DFT results

Crystal	Case	Method	Remark	Mean bond length of Ti [Å]	Shortest bond of Ti [Å]	Effective coordination number of Ti	Largest displacement of Ti from its ideal site [Å]	Mean bond length of Zn [Å]	Shortest bond of Zn [Å]
rutile TiO<sub>2</sub> with 1 Ti replaced by Zn and 1 oxygen vacancy in a supercell of 16 formula units	lowest arrangement found, stress-free, space group Cm	r2SCAN+rVV10	not checked against measurements	1.943	1.747	5.7	0.34	1.997	1.939